compound & symmetry & functional & result \\
\hline
alpha-AlBaF₅ & - & r2SCAN & formation energy -4.1 eV/atom \\
Bi2O2(C4O4) & C2/m & r2SCAN+rVV10 & low-frequency dielectric constant 32 \\
Ga3AlO6 & R3 & r2SCAN & density 5.90 g cm⁻³; formation energy ΔEcp relative to the most competing phases 18 meV atom⁻¹; cohesive energy Ec 5.29 eV/atom \\
K2TeCl4 & P4/mmm & r2SCAN & calculated Kane energy at the minimum direct band gap 0.00 eV \\
Al₄Pd₃Ru & Im3̄m, No. 229 & a learned potential, Reuss's bound at 300 K, on a structure that the potential relaxed and DFT didn't & Reuss-averaged bulk modulus BR at 300 K (ML potential) 175.9 GPa \\
Al₂AcH & P3m1, No. 156 & r2SCAN & formation energy -0.5 eV/atom \\
BeLi₆O₄ & Fd3̄m, No. 227 & HSE06 & calculated Eg^dir 6.86 eV \\
Sn₃Rh₂ & P3̄m1, No. 164 & r2SCAN & volume per atom 20 Å^3/atom \\
CuLuS₂ & P2₁/c, No. 14 & DD-r2SCANH with spin-orbit coupling & DD-r²SCANH Eg(min. direct) − Eg(fundamental) 0.00 eV \\
Cu₂HfSi₂ & I4/mmm, No. 139 & PBEsol & density 8.67 g cm⁻³; density of states at the Fermi level 0.24 per eV per atom \\
CdLuKPo₃ & Cmcm, No. 63 & r2SCAN+rVV10 & density 7.55 g cm⁻³; formation energy ΔEcp relative to the most competing phases 0 meV atom⁻¹; cohesive energy Ec 3.32 eV/atom \\
CuMnLi₃As₂ & P6₃mc, No. 186 & r2SCAN & formation energy -0.6 eV/atom \\
SnCl3F & P63/m & HSE06 & calculated Eg^dir 4.31 eV \\
Y₄CI₅ & C2/m, No. 12 & r2SCAN+rVV10 & volume per atom 31 Å^3/atom \\
ThCr2Si2-type Co₂ScSi₂ & - & r2SCAN+rVV10 & formation energy -0.7 eV/atom \\
SrBaNH & R3̄m, No. 166 & r2SCAN+rVV10 & volume per atom 21 Å^3/atom \\
RhIrSi2 & P21/m & r2SCAN & formation energy -0.8 eV/atom \\
SmCrSe3 & Pnma & r2SCAN, averaged at 300 K & ⟨mh*⟩ 0.47 m₀ \\
YbGa2 & P6/mmm & r2SCAN & magnetic moment per atom 0.0 Bohr magnetons per atom \\
Ta₄Ca₃O₁₂F₂ & R3̄m, No. 166 & HSE06 & calculated Eg^dir 5.40 eV; calculated energy gap including spin-orbit interaction 5.03 eV; density 6.30 g cm⁻³; formation energy ΔEcp relative to the most competing phases 19 meV atom⁻¹ \\
ThBiY₂O₄ & P4/mmm, No. 123 & r2SCAN+rVV10 & formation energy -3.4 eV/atom \\
KNO & C2/c & r2SCAN, of the electrons alone, at long wavelengths & refractive index (RI) 1.584; optical anisotropy Δn 0.257 \\
InSiSe₃ & R3̄, No. 148 & r2SCAN+rVV10 & density 5.05 g cm⁻³; cohesive energy Ec 3.73 eV/atom \\
Fe4AlB4 & Immm & r2SCAN & highest magnetic moment on any atom 2.01 μ_B; magnetisation μ0M 1.03 T; modulus of the electron spin polarization P(EF) 40 %; energy of the lowest non-ferromagnetic order relative to the ferromagnetic state 34 meV per magnetic atom \\